First-principles data

SevenNet-l3i5 (machine-learned potential) gives ordered Si0.5Ge0.5SSe (space group #11) (remark: doubtful: it includes the strain energy of another functional's geometry) a formation energy of -0.25 eV/atom.
PBEsol predicts that a (110) film of rhodium metal (about 8 Å thick, with Cu for the outermost Rh) has a theoretical band gap of 0.00 eV.
PBE+D3(BJ) gives P_S (site 1 of 3) in ordered MoS1.5Se0.5 (space group #164) (1 in 18) (remark: doubtful) a net spin moment of the cell of 0.196 μB and a largest spin moment on one atom of 0.033 μB.
r²SCAN gives a neutral P interstitial in wurtzite AlP (space group P63mc) (36-atom cell, Al-rich) (remark: doubtful: it includes the strain energy of another functional's geometry) a formation energy of 4.95 eV.
PBE+D3(BJ) gives a (110) slab of beta-brass (CuZn) (space group #221) (10.3 Å film) a density of states within about 0.2 eV of the Fermi level of 0.304 states/eV per atom.
rVV10 predicts that hafnium mononitride (space group #194) has a density of states within about 0.2 eV of the Fermi level of 0.263 states/eV per atom.
LAK gives SnGe7 (space group Pmm2) a density of states within about 0.4 eV of the Fermi level of 0.020 states/eV per atom.
PBE+D3(BJ) predicts that P substituting for S (next to 2 Mo and 1 Ti) in TiMo2ReS8 (space group Pmm2) (1 in 16) has a substitution energy of 1.77 eV.
vdW-DF-cx predicts that 2H-WSSe has a formation energy of -0.76 eV/atom.
PBE predicts that ordered Ta0.5Nb0.5C (11-20) (space group #187) (7.4 Å film) has a density of states within about 0.2 eV of the Fermi level of 0.538 states/eV per atom.
PBEsol gives the (111) surface of VPt3 (space group Pm-3m) (6.7 Å film) a net magnetic moment of 0.21 μB/atom.
MACE-MPA-0 (machine-learned potential) gives CoCu (space group #164) a lowest optical phonon at the zone centre (negative if imaginary) of 83.67 cm⁻¹.